## Ge, substitutional Nb (NbGe), uncharged, 1 unpaired e⁻, niobium relaxed to a quasi-interstitial position beside the vacated site
HSE06 results
remark: rough, as its electronic state depends on the k-points
interatomic distance between Nb and the closest of the germanium atoms neighboring it or its unrelaxed position: 2.52 Å
Nb–Ge stretching force constant for the nearest Ge among the neighbors of Nb and of its initial site: 8.6 eV/Å²
2nd shortest Nb–Ge distance, counting neighbors of Nb and of its unrelaxed position: 2.63 Å
k<sub>stretch</sub>(Nb–Ge) for the 2nd nearest Ge neighbouring Nb or its starting site: 4.7 eV/Å²
interatomic distance between Nb and the 3rd through 5th nearest of the germanium atoms neighboring it or its unrelaxed position: 2.64 Å
Nb–Ge stretching force constant for the 3rd to 5th nearest Ge among the neighbors of Nb and of its initial site: 5.6 eV/Å²